Simulation summary

- the gas-phase dissociative ionization e⁻ + BCl3(NH3) → BCl2(NH3)⁺ + Cl + 2 e⁻: r2SCAN-D4//ωB97X-D3(BJ) (remark: not checked against measurements) 0 K thermochemical threshold energy 10.52 eV
- surface-fluorinated α-Al₂O₃(0001), 10.2 F nm⁻², reaction Al* + 3 F* + 2 SiI4(g) → Al vacancy + AlFI2(g) + 2 SiFI3(g) at a top Al atom (originally bonded to 3 F and 3 O), on a reconstructed surface, cell area 1.37 nm²: r2SCAN+rVV10 (remark: this method missed its lab check on which materials etch; the starting site has a lower form; the surface has many rebuilt forms, and lower ones may exist) ΔE_overall per atom removed 4.23 eV
- In₂O₃ in the Ia-3 structure with 3.12% substitution of In by Tl (9.5×10²⁰ cm⁻³), neutral dopant in a periodic supercell, site coordinated by 6 O, undoped r2SCAN lattice parameters, site symmetry 2, without SOC: LAK on r2SCAN geometries (remark: not checked against measurements; another form is close in energy, and other methods may prefer it) dopant-induced energy shift of the lowest-lying state split from the valence-band edge -0.002 eV, Bloch spectral weight of the lowest level of the split VBM 73 %, shift of the second-lowest VBM sublevel (doped − undoped) 0.063 eV, Bloch spectral weight of the second level of the split VBM in order of increasing energy 22 %
- reaction RuO(PhEt)* → Ru(PhEt)* + O* on Ru(10-11), PhEt: ethylbenzene: RPBE//rev-vdW-DF2 (remark: this method puts whole depositions too far uphill) reaction energy at infinite separation of the adsorbed species -1.00 eV